ordered ZnGa₀.₅Al₁.₅O₄ (Cm), +2.4% biaxial strain in the (100) plane, other dimensions held / LDA / average electron effective mass: 0.29 mₑ
CdPbTe2 (P3m1) / LDA / average electron effective mass: 0.30 mₑ
AgMgAsS3 (Cc) / PBE / average electron effective mass: 0.54 mₑ
zinc-blende AsGa, +1.5% shear strain between [110] and [001] / LDA / average electron effective mass: 0.02 mₑ [measured: unstrained AsGa (zinc blende, F-43m): electron mass 0.067 m_e (0 K)]
ordered ZnS₀.₂Te₀.₈ (R3m), +1.2% biaxial strain in the (0001) plane / PBEsol / average electron effective mass: 0.11 mₑ
ordered Al₀.₆₂₅In₀.₁₂₅Ga₀.₂₅Sb₀.₂₅As₀.₇₅ (Pm), -2% uniaxial strain along [010] / PBEsol / average electron effective mass: 0.07 mₑ
ordered MoS₀.₇₅Se₀.₇₅Te₀.₅ (P3m1) / rev-vdW-DF2 (remark: doubtful: the gap is so narrow that the bands may be inverted) / average electron effective mass: 0.59 mₑ
O₆Si₂Ti (C2) / PBE (remark: doubtful) / average electron effective mass: 6.05 mₑ
NiAs-type MgTe (P63/mmc), -2% biaxial strain in the (10-10) plane / BLYP / average electron effective mass: 0.27 mₑ
O₅Y₂Zr (C2/c) / PBEsol / average electron effective mass: 2.42 mₑ
ordered Ga₀.₇₅Al₀.₂₅P (P3m1), on the lattice of Ga3AlAs4 / PBEsol+D3 / average electron effective mass: 0.10 mₑ
Pb₂Se₆SnZr (Cm), +2.25% shear strain between [100] and [010] / r²SCAN / average electron effective mass: 0.62 mₑ
ordered Ge₀.₅Si₂.₅N₄ (Pm), -1.5% biaxial strain in the (001) plane / GFN1-xTB (tight binding) / average electron effective mass: 0.83 mₑ
Sc2I3Br3 (R3) / vdW-DF-cx / average electron effective mass: 1.69 mₑ
ordered Ge₀.₅Si₀.₅O₂ (C2), at 6 GPa / LDA / average electron effective mass: 0.53 mₑ
GeHfO₄ (Cmmm) / PBEsol / average electron effective mass: 0.32 mₑ
ScAl2BAs4 (P3m1) / PBEsol / average electron effective mass: 0.15 mₑ
GeNa₂O₃ (Cmc2₁), +3% biaxial strain in the (001) plane / r²SCAN / average electron effective mass: 0.43 mₑ
HfIn₂O₆Zn (R3̄) / PBE / average electron effective mass: 0.29 mₑ
ordered W₀.₇₅Mo₀.₂₅SeTe (Pmm2), -1% uniaxial strain along [001] / PBEsol / average electron effective mass: 0.55 mₑ
BaBiNaO₆Zr (P4₂/mmc) / r²SCAN (remark: doubtful) / average electron effective mass: 0.34 mₑ
ordered Sn₀.₂₅Ge₀.₂₅Si₀.₅O₂ (P3), at 2 GPa / r²SCAN+D3(BJ) / average electron effective mass: 0.57 mₑ
S₆Ti₂Zr (P3̄m1) / r²SCAN / average electron effective mass: 0.65 mₑ
β-Cu₂HgI₄, +2.4% biaxial strain in the (100) plane, other dimensions held / GFN1-xTB (tight binding) / average electron effective mass: 0.28 mₑ